Computed values

Within PBE, BeBr2 (P3121) is found to have a lowest optical phonon frequency at Γ (imaginary shown as negative) of 30.43 1/cm.
Within PBE, Pb2ZrHfO6 (P4/mmm) is found to have a lowest optical phonon frequency at Γ (imaginary shown as negative) of -117.8 1/cm.
Within MACE-MPA-0+D3(BJ) (machine-learned potential), ZrAl2CaO6 (R32) is found to have a lowest optical phonon frequency at Γ (imaginary shown as negative) of -208.9 1/cm.
Na2HCl (R-3m) was studied in PBE, where its lowest optical phonon frequency at Γ (imaginary shown as negative) equals 122.0 1/cm, its average electronic part of the relative permittivity equals 2.763 and its zero-frequency electronic refractive index (directional average) equals 1.662.
Within CHGNet 0.3.0 (machine-learned potential), TiCuO2 (R-3m) is found to have a lowest optical phonon frequency at Γ (imaginary shown as negative) of 105.6 1/cm.
hexagonal close-packed Ir (-1% (0001) biaxial strain) was studied in r2SCAN, where its lowest optical phonon frequency at Γ (imaginary shown as negative) equals 123.0 1/cm.
Within MACE-MPA-0 (machine-learned potential), TiSnPb2O6 (P4/mmm) is found to have a lowest optical phonon frequency at Γ (imaginary shown as negative) of -235.6 1/cm.
Within PBEsol, ZnTa2O6 (P42/mnm) is found to have a lowest optical phonon frequency at Γ (imaginary shown as negative) of 40.89 1/cm.
Au4Al5Zn3 (P-42m) was studied in PET-OMat-S (machine-learned potential), where its lowest optical phonon frequency at Γ (imaginary shown as negative) equals 58.81 1/cm.
KLiTa2S6 (R3) was studied in MACE-MPA-0 (machine-learned potential), where its lowest optical phonon frequency at Γ (imaginary shown as negative) equals -25.99 1/cm.
Within PET-OMAD-S (machine-learned potential), TaNbP2 (Imm2) (+2% biaxial strain in the (001) plane) is found to have a lowest optical phonon frequency at Γ (imaginary shown as negative) of 148.1 1/cm.
Ta2Nb2Si3Ge (Pm) was studied in PET-OMAD-S (machine-learned potential), where its lowest optical phonon frequency at Γ (imaginary shown as negative) equals 37.65 1/cm.
Within PET-MAD-S 1.6 (machine-learned potential), YInN2 (P4/nmm) is found to have a lowest optical phonon frequency at Γ (imaginary shown as negative) of 95.89 1/cm.
SnCuPd2 (P21/m) was studied in PET-MAD-S 1.6 (machine-learned potential), where its lowest optical phonon frequency at Γ (imaginary shown as negative) equals 50.79 1/cm.
Within PBEsol, GeZnO2 (Pmc21) is found to have a lowest optical phonon frequency at Γ (imaginary shown as negative) of 59.74 1/cm, an average electronic part of the relative permittivity of 4.511 and a zero-frequency electronic refractive index (directional average) of 2.124.
Within PBEsol, NaSbO2 (P4mm) (-2% (110) biaxial strain) is found to have a lowest optical phonon frequency at Γ (imaginary shown as negative) of 191.0 1/cm.
InCuCl4 (P2/m) was studied in PBE+D3(BJ), where its lowest optical phonon frequency at Γ (imaginary shown as negative) equals -32.98 1/cm.
Within PBEsol, V3PbO8 (Cmmm) is found to have a lowest optical phonon frequency at Γ (imaginary shown as negative) of -137.2 1/cm.
Within PBE+D3(BJ), GaInSeTe (P-6m2) (+1% equibiaxial strain in (0001), other strain components zero) (remark: doubtful: differences from other cells or methods may come from unequal k-meshes, smearings or other settings) is found to have a lowest optical phonon frequency at Γ (imaginary shown as negative) of 17.30 1/cm.
Within SevenNet-0 (machine-learned potential), VMnP2 (P-3m1) (remark: doubtful: it relaxed to a cell whose proportions differ from the given one's by over 8%) is found to have a lowest optical phonon frequency at Γ (imaginary shown as negative) of 136.6 1/cm.
marcasite-type RuSb2 (Pnnm) (+1.5% biaxial strain in the (100) plane) was studied in PBEsol, where its lowest optical phonon frequency at Γ (imaginary shown as negative) equals 89.08 1/cm.
Within SevenNet-0 (machine-learned potential), PbNb2S (Imm2) is found to have a lowest optical phonon frequency at Γ (imaginary shown as negative) of 53.85 1/cm.
rutile HfO2 (P42/mnm) was studied in PBE, where its lowest optical phonon frequency at Γ (imaginary shown as negative) equals 91.48 1/cm.
Ta3HfC4 (Pm-3m) was studied in RPBE, where its lowest optical phonon frequency at Γ (imaginary shown as negative) equals 144.4 1/cm.
Within PBE, AlGaO3 (R32) (2.5 GPa) is found to have a lowest optical phonon frequency at Γ (imaginary shown as negative) of 183.2 1/cm.
Bi2YAlO6 (P4/mmm) was studied in CHGNet 0.3.0 (machine-learned potential), where its lowest optical phonon frequency at Γ (imaginary shown as negative) equals -315.8 1/cm.
Mg4As2Te (P4/mmm) was studied in MACE-MPA-0 (machine-learned potential), where its lowest optical phonon frequency at Γ (imaginary shown as negative) equals -30.43 1/cm.
Within PBEsol, SnAuLi2 (F-43m) is found to have a lowest optical phonon frequency at Γ (imaginary shown as negative) of 116.4 1/cm.
NiSi (Pmmn) (+2.4% uniaxial deformation along [010], cell otherwise fixed) was studied in MACE-MPA-0 (machine-learned potential) (remark: doubtful: it relaxed to a cell whose proportions differ from the given one's by over 8%), where its lowest optical phonon frequency at Γ (imaginary shown as negative) equals 146.4 1/cm.
An atomically thin sheet of WTaS4 (uniaxial strain of +0.75% in the sheet plane, transverse to the shortest primitive vector) was studied in PBEsol, where its lowest optical phonon frequency at Γ (imaginary shown as negative) equals 112.6 1/cm.
Within LDA, hexagonal-diamond Ge (P63/mmc) (-2.4% biaxial strain in the (10-10) plane, other dimensions held) (remark: doubtful: the k-mesh, or the interpolation on it, may be too coarse) is found to have a lowest optical phonon frequency at Γ (imaginary shown as negative) of 37.94 1/cm.
HfNb3Si4 (Pm) was studied in PET-MAD-S 1.6 (machine-learned potential), where its lowest optical phonon frequency at Γ (imaginary shown as negative) equals 134.8 1/cm.